Computed values

* cubic Ba4AsS3 in Pm-3m, cubic: vdW-DF-cx D(E) averaged from about 0.2 eV below to about 0.2 eV above EF 0.528 states/eV per atom